Simulation summary

TiO2:Nd,H (rutile, 1 Nd_Ti + 1 H_i in 8 f.u.), space group P1, lowest-energy configuration sampled, fully relaxed at zero pressure, a ≤ b in the parent rutile frame
functional: r²SCAN+rVV10
remark: not checked against measurements; the rutile cell is partly reconstructed
a: 4.728 Å
unit cell parameter b: 4.828 Å
length of lattice vector c: 3.045 Å
V/f.u.: 34.60 Å3
max. cell-angle deviation from 90°: 5.4 °

reaction CH3NC(CH3)(O)NCH3* + O* → CH3NC(CH3)(O)NCH2* + OH* on the Co(0001) surface
functional: rev-vdW-DF2
C-H separation at the saddle point for the dissociating bond: 1.46 Å
H-O bond length in the transition state (forming bond): 1.20 Å
magnitude of the TS imaginary frequency with the slab atoms held fixed: 1351 1/cm
transition-state net Bader charge of the adsorbate: -1.99 e
ZPE(TS) − ZPE(reactant state): -0.17 eV

amorphous Al2O3 with 7.2 OH/nm², MoOF4 adsorbed on a full inhibitor layer of (dimethylamino)trimethylsilane (bound by SiMe3(NMe2) + H* → SiC3H9* + C2H7N; 2.7 per nm²), surface cell area 1.11 nm²
functional: transition-state theory on optB88-vdW//r²SCAN+rVV10
remark: not checked against measurements; one patch of a glass that a learned potential made; the slab has a lower form; with estimated vibrations
Arrhenius E_a for molecular desorption at 400 °C: 0.67 eV
log10 of the molecular desorption rate constant in s⁻¹ at 250 °C: 10.5
log10 of the molecular desorption rate constant in s⁻¹ at 400 °C: 12.0
log10 of the molecular desorption rate constant in s⁻¹ at 550 °C: 12.9

F_O defect in a-Ga-Zn-O (Ga/Zn = 1/5), original O-site coordination: 1 Ga + 2 Zn at 1.80, 1.89 and 1.98 Å, respectively
functional: hybrid DFT (HSE06)
remark: a learned potential made the glass; not checked against measurements; one site in one model; the ion has left its site, so it's more like an interstitial near a neutral vacancy
transition level ε(+1/−1) measured down from the CBM: -0.78 eV

CuAu-type InGaAs2, indium vacancy, μ_tot(q = -1) = 2 μB, μ_tot(q = -2) = 1 μB
functional: HSE06 + one-dimensional multiphonon theory
remark: other routes probably dominate; such values missed their lab check badly, and real capture can be far faster
σ_n (direct multiphonon, 300 K, q = -1): 2.4e-22 cm²
σ_n (direct multiphonon, 150 K, q = -1): 3e-22 cm²
σ_n (direct multiphonon, 450 K, q = -1): 2e-22 cm²
direct multiphonon electron capture coefficient at 300 K for the defect in charge state -1: 1.4e-14 cm³/s
thermal activation energy of σ_n near 300 K, electron capture at q = -1: -0.01 eV

gas-phase ion-pair formation e⁻ + 1-C4H8 → CH3CHCHCH2⁺ + H⁻ + e⁻, parent molecule: 1-butene
functional: r²SCAN-D4//ωB97X-D3(BJ)
remark: not checked against measurements
0 K thermochemical threshold energy: 10.09 eV

tungsten atom replacing aluminum at the Σ3 [1-10](111) symmetric tilt grain boundary in RhAl of CsCl type, replacing the most tightly squeezed aluminum atom, one solute atom for every 0.61 nm²
functional: DFT (r2SCAN)
remark: not checked against measurements
energy change on moving the solute from a substitutional site in bulk RhAl to the segregation site: -0.52 eV

a-InGaZnO (In:Ga:Zn = 2:1:2), Zn atom (bonded to 5 O; to 4 O without the defect; 1.92 Å from the defect) at an O vacancy (charge +2; the missing O was bonded to 2 In, 1 Ga and 1 Zn; nearest metals Zn at 1.9 Å, Ga at 2.0 Å, In at 2.4 Å, In at 2.6 Å and Ga at 3.3 Å)
functional: DFT (r2SCAN)
remark: not checked against measurements; a learned potential made the glass; without the cell's charged background, about 0.2 eV higher per unit of positive charge; with the core hole its sign may differ
Zn 1s binding energy shift in the initial-state approximation, relative to the Zn mean in the pristine film: 0.25 eV
change in the atom's initial-state Zn 1s binding energy on introducing the defect: 0.02 eV